Relaxed structures from a DFT study of H2O adsorbed on Mo(321) precovered with 6.3 Br per nm²

They can include metastable forms and reference structures, such as a clean host or a free molecule. Learned potentials proposed many of the starting structures, and made any amorphous part.

A slab (Br7H2Mo66O), relaxed in rev-vdW-DF2 with the first 30 atoms held:
76
Lattice="9.9571 0 0 -1.9914 11.1768 0 0 0 25" pbc="T T F"
Mo 0 0 6
Mo 7.966 1.863 6
Mo 5.974 3.726 6
Mo 3.983 5.588 6
Mo 1.991 7.451 6
Mo 0 9.314 6
Mo 2.987 0.532 6.841
Mo 0.996 2.395 6.841
Mo 8.961 4.258 6.841
Mo 6.97 6.121 6.841
Mo 4.978 7.983 6.841
Mo 2.987 9.846 6.841
Mo 5.974 1.065 7.683
Mo 3.983 2.927 7.683
Mo 1.991 4.79 7.683
Mo 0 6.653 7.683
Mo 7.966 8.516 7.683
Mo 5.974 10.379 7.683
Mo 8.961 1.597 8.525
Mo 6.97 3.46 8.525
Mo 4.978 5.322 8.525
Mo 2.987 7.185 8.525
Mo 0.996 9.048 8.525
Mo -0.996 10.911 8.525
Mo 3.983 0.266 9.366
Mo 1.991 2.129 9.366
Mo 0 3.992 9.366
Mo 7.966 5.854 9.366
Mo 5.974 7.717 9.366
Mo 3.983 9.58 9.366
Mo 6.995 0.804 10.231
Mo 5.004 2.659 10.221
Mo 3.01 4.516 10.213
Mo 1.018 6.393 10.201
Mo -0.985 8.259 10.224
Mo 6.985 10.113 10.21
Mo 4.012 6.901 11.03
Mo 0.049 1.311 11.07
Mo 8.016 3.182 11.075
Mo 6.019 5.038 11.059
Mo 2.023 8.775 11.062
Mo 0.03 10.632 11.076
Mo 3.016 1.842 11.926
Mo 1.044 3.73 11.858
Mo -0.97 5.574 11.899
Mo 6.967 7.462 11.851
Mo 4.995 9.307 11.919
Mo 3.011 11.173 11.854
Mo 7.984 0.486 12.734
Mo 3.988 4.228 12.746
Mo 2.002 6.093 12.73
Mo 0.007 7.919 12.705
Mo 6.014 2.332 12.783
Mo 7.96 9.783 12.801
Mo 0.987 1.218 13.488
Mo 9.007 2.905 13.497
Mo 6.995 4.902 13.482
Mo 4.995 6.655 13.49
Mo 2.988 8.5 13.462
Mo 0.994 10.348 13.577
Mo 0.062 5.283 14.245
Mo 4.027 1.508 14.282
Mo 7.899 7.138 14.339
Mo 5.977 9.011 14.306
Mo 3.857 10.903 14.318
Mo 2.068 3.589 14.388
Br -1.072 10.527 15.28
Br 7.067 3.095 15.357
H 2.923 5.918 15.553
Br 2.213 9.279 15.848
O 2.584 5.118 16.03
Br 5.721 6.996 16.093
Br 5.538 10.683 16.312
Br -0.561 6.526 16.413
Br 3.052 2.192 16.559
H 3.303 4.795 16.614

A slab (Br7H2Mo66O), relaxed in rev-vdW-DF2 with the first 30 atoms held:
76
Lattice="9.9571 0 0 -1.9914 11.1768 0 0 0 25" pbc="T T F"
Mo 0 0 6
Mo 7.966 1.863 6
Mo 5.974 3.726 6
Mo 3.983 5.588 6
Mo 1.991 7.451 6
Mo 0 9.314 6
Mo 2.987 0.532 6.841
Mo 0.996 2.395 6.841
Mo 8.961 4.258 6.841
Mo 6.97 6.121 6.841
Mo 4.978 7.983 6.841
Mo 2.987 9.846 6.841
Mo 5.974 1.065 7.683
Mo 3.983 2.927 7.683
Mo 1.991 4.79 7.683
Mo 0 6.653 7.683
Mo 7.966 8.516 7.683
Mo 5.974 10.379 7.683
Mo 8.961 1.597 8.525
Mo 6.97 3.46 8.525
Mo 4.978 5.322 8.525
Mo 2.987 7.185 8.525
Mo 0.996 9.048 8.525
Mo -0.996 10.911 8.525
Mo 3.983 0.266 9.366
Mo 1.991 2.129 9.366
Mo 0 3.992 9.366
Mo 7.966 5.854 9.366
Mo 5.974 7.717 9.366
Mo 3.983 9.58 9.366
Mo 6.995 0.804 10.231
Mo 5.004 2.659 10.22
Mo 3.01 4.516 10.213
Mo 1.018 6.393 10.201
Mo -0.986 8.259 10.224
Mo 6.985 10.113 10.21
Mo 4.012 6.901 11.03
Mo 0.049 1.311 11.069
Mo 8.016 3.182 11.075
Mo 6.019 5.038 11.059
Mo 2.023 8.775 11.062
Mo 0.03 10.632 11.076
Mo 3.016 1.842 11.926
Mo 1.044 3.731 11.858
Mo -0.97 5.575 11.899
Mo 6.967 7.462 11.851
Mo 4.995 9.307 11.919
Mo 3.011 11.173 11.854
Mo 7.984 0.486 12.734
Mo 3.988 4.229 12.746
Mo 2.002 6.093 12.73
Mo 0.007 7.919 12.705
Mo 6.014 2.332 12.783
Mo 7.96 9.784 12.801
Mo 0.987 1.217 13.488
Mo 9.007 2.905 13.498
Mo 6.994 4.902 13.482
Mo 4.995 6.655 13.49
Mo 2.988 8.5 13.462
Mo 0.994 10.348 13.578
Mo 0.062 5.283 14.245
Mo 4.026 1.508 14.281
Mo 7.898 7.138 14.338
Mo 5.977 9.011 14.306
Mo 3.857 10.903 14.318
Mo 2.067 3.59 14.387
Br -1.073 10.527 15.28
Br 7.065 3.095 15.355
H 2.928 5.916 15.549
Br 2.213 9.28 15.849
O 2.582 5.12 16.028
Br 5.719 6.996 16.093
Br 5.538 10.683 16.312
Br -0.565 6.524 16.414
Br 3.055 2.194 16.559
H 3.294 4.796 16.618

A slab (Br7H2Mo66O), relaxed in rev-vdW-DF2 with the first 30 atoms held:
76
Lattice="9.9571 0 0 -1.9914 11.1768 0 0 0 25" pbc="T T F"
Mo 0 0 6
Mo 7.966 1.863 6
Mo 5.974 3.726 6
Mo 3.983 5.588 6
Mo 1.991 7.451 6
Mo 0 9.314 6
Mo 2.987 0.532 6.841
Mo 0.996 2.395 6.841
Mo 8.961 4.258 6.841
Mo 6.97 6.121 6.841
Mo 4.978 7.983 6.841
Mo 2.987 9.846 6.841
Mo 5.974 1.065 7.683
Mo 3.983 2.927 7.683
Mo 1.991 4.79 7.683
Mo 0 6.653 7.683
Mo 7.966 8.516 7.683
Mo 5.974 10.379 7.683
Mo 8.961 1.597 8.525
Mo 6.97 3.46 8.525
Mo 4.978 5.322 8.525
Mo 2.987 7.185 8.525
Mo 0.996 9.048 8.525
Mo -0.996 10.911 8.525
Mo 3.983 0.266 9.366
Mo 1.991 2.129 9.366
Mo 0 3.992 9.366
Mo 7.966 5.854 9.366
Mo 5.974 7.717 9.366
Mo 3.983 9.58 9.366
Mo 6.985 0.802 10.229
Mo 5.009 2.659 10.202
Mo 3.002 4.543 10.215
Mo 1.015 6.386 10.219
Mo -0.98 8.259 10.22
Mo 6.991 10.117 10.21
Mo 0.046 1.308 11.059
Mo 8.011 3.173 11.078
Mo 6.021 5.031 11.066
Mo 4.016 6.909 11.071
Mo 2.036 8.76 11.063
Mo 0.036 10.627 11.07
Mo 6.983 7.443 11.813
Mo 4.996 0.02 11.874
Mo 3.005 1.857 11.872
Mo 1.025 3.743 11.878
Mo -0.976 5.576 11.911
Mo 4.994 9.306 11.913
Mo 7.966 0.458 12.733
Mo 3.994 4.191 12.663
Mo -0.008 7.906 12.72
Mo 5.981 2.321 12.798
Mo 1.976 6.072 12.832
Mo 7.969 9.775 12.783
Mo 1.001 1.201 13.5
Mo 8.983 2.908 13.471
Mo 6.957 4.916 13.519
Mo 4.974 6.611 13.499
Mo 2.968 8.675 13.503
Mo 1.007 10.356 13.465
Mo 3.997 1.607 14.295
Mo 1.95 3.403 14.325
Mo 7.931 7.167 14.308
Mo 6.02 8.916 14.252
Mo 0.013 5.272 14.379
Mo 3.928 10.889 14.416
Br -0.938 10.511 15.297
Br 7.116 3.053 15.374
Br 3.034 6.856 15.364
H 4.491 4.154 15.469
O 3.838 3.448 15.733
Br 5.524 10.104 16.428
Br -0.826 6.834 16.487
Br 4.442 0.411 16.563
Br 0.805 3.792 16.59
H 3.761 3.383 16.712

A slab (Br7H2Mo66O), relaxed in rev-vdW-DF2 with the first 30 atoms held:
76
Lattice="9.9571 0 0 -1.9914 11.1768 0 0 0 25" pbc="T T F"
Mo 0 0 6
Mo 7.966 1.863 6
Mo 5.974 3.726 6
Mo 3.983 5.588 6
Mo 1.991 7.451 6
Mo 0 9.314 6
Mo 2.987 0.532 6.841
Mo 0.996 2.395 6.841
Mo 8.961 4.258 6.841
Mo 6.97 6.121 6.841
Mo 4.978 7.983 6.841
Mo 2.987 9.846 6.841
Mo 5.974 1.065 7.683
Mo 3.983 2.927 7.683
Mo 1.991 4.79 7.683
Mo 0 6.653 7.683
Mo 7.966 8.516 7.683
Mo 5.974 10.379 7.683
Mo 8.961 1.597 8.525
Mo 6.97 3.46 8.525
Mo 4.978 5.322 8.525
Mo 2.987 7.185 8.525
Mo 0.996 9.048 8.525
Mo -0.996 10.911 8.525
Mo 3.983 0.266 9.366
Mo 1.991 2.129 9.366
Mo 0 3.992 9.366
Mo 7.966 5.854 9.366
Mo 5.974 7.717 9.366
Mo 3.983 9.58 9.366
Mo 6.997 0.796 10.221
Mo 5.002 2.666 10.214
Mo 3.005 4.524 10.225
Mo 1.015 6.392 10.204
Mo -0.979 8.258 10.227
Mo 6.99 10.107 10.215
Mo 4.01 6.899 11.031
Mo 0.05 1.31 11.061
Mo 8.008 3.187 11.06
Mo 6.016 5.046 11.059
Mo 2.027 8.764 11.069
Mo 0.031 10.638 11.077
Mo 3.009 11.166 11.846
Mo 3.012 1.849 11.916
Mo 1.017 3.748 11.864
Mo -0.977 5.58 11.905
Mo 6.971 7.445 11.861
Mo 4.998 9.308 11.92
Mo 7.979 0.52 12.729
Mo 5.984 2.343 12.723
Mo 4 4.228 12.737
Mo 0.015 7.925 12.704
Mo 1.996 6.077 12.79
Mo 7.958 9.79 12.798
Mo 1.006 1.244 13.51
Mo 8.977 2.914 13.463
Mo 7.006 4.854 13.519
Mo 4.998 6.641 13.486
Mo 3.001 8.501 13.462
Mo 1.006 10.358 13.571
Mo 4.071 1.55 14.262
Mo 0.096 5.358 14.313
Mo 7.895 7.143 14.316
Mo 5.977 9.02 14.303
Mo 3.898 10.938 14.308
Mo 1.988 3.464 14.377
Br -1.047 10.574 15.29
Br 7.483 3.283 15.669
Br 2.253 9.358 15.837
Br 5.751 6.982 16.066
O 0.619 4.005 16.21
Br 5.563 10.697 16.311
Br 3.576 2.836 16.433
H -0.247 3.544 16.375
Br -0.442 6.94 16.371
H 0.864 4.51 17.013

A slab (Br7H2Mo66O), relaxed in rev-vdW-DF2 with the first 30 atoms held:
76
Lattice="9.9571 0 0 -1.9914 11.1768 0 0 0 25" pbc="T T F"
Mo 0 0 6
Mo 7.966 1.863 6
Mo 5.974 3.726 6
Mo 3.983 5.588 6
Mo 1.991 7.451 6
Mo 0 9.314 6
Mo 2.987 0.532 6.841
Mo 0.996 2.395 6.841
Mo 8.961 4.258 6.841
Mo 6.97 6.121 6.841
Mo 4.978 7.983 6.841
Mo 2.987 9.846 6.841
Mo 5.974 1.065 7.683
Mo 3.983 2.927 7.683
Mo 1.991 4.79 7.683
Mo 0 6.653 7.683
Mo 7.966 8.516 7.683
Mo 5.974 10.379 7.683
Mo 8.961 1.597 8.525
Mo 6.97 3.46 8.525
Mo 4.978 5.322 8.525
Mo 2.987 7.185 8.525
Mo 0.996 9.048 8.525
Mo -0.996 10.911 8.525
Mo 3.983 0.266 9.366
Mo 1.991 2.129 9.366
Mo 0 3.992 9.366
Mo 7.966 5.854 9.366
Mo 5.974 7.717 9.366
Mo 3.983 9.58 9.366
Mo 6.985 0.798 10.209
Mo 5 2.668 10.231
Mo 3.019 4.524 10.206
Mo 1.018 6.386 10.216
Mo -0.977 8.252 10.206
Mo 6.982 10.121 10.227
Mo 2.016 8.76 11.03
Mo 0.03 1.315 11.071
Mo 8.016 3.172 11.063
Mo 6.028 5.049 11.075
Mo 4.027 6.9 11.065
Mo 0.032 10.628 11.065
Mo 4.971 9.321 11.849
Mo 3.004 1.864 11.86
Mo 1.048 3.692 11.882
Mo -0.956 5.599 11.867
Mo 6.995 7.444 11.91
Mo 3.003 11.161 11.912
Mo 5.994 2.353 12.722
Mo 2.029 6.082 12.727
Mo 7.972 9.773 12.715
Mo 7.956 0.469 12.803
Mo 4.007 4.199 12.796
Mo -0.005 7.953 12.778
Mo 8.967 3.066 13.49
Mo 6.99 4.783 13.49
Mo 5.022 6.761 13.492
Mo 2.991 8.52 13.491
Mo 0.986 10.356 13.463
Mo 0.995 1.062 13.558
Mo 0.041 5.298 14.211
Mo 3.882 1.577 14.283
Mo 2.047 3.402 14.333
Mo 5.912 8.992 14.327
Mo 3.973 10.887 14.306
Mo 8.047 7.188 14.376
Br 8.891 1.25 15.305
Br 5.07 4.947 15.357
Br 2.229 0.025 15.87
Br 3.723 8.869 16.063
Br 5.541 1.381 16.314
Br 7.407 8.749 16.407
O 1.865 3.623 16.555
Br -0.6 5.917 16.599
H 1.104 4.182 16.845
H 1.811 2.767 17.024
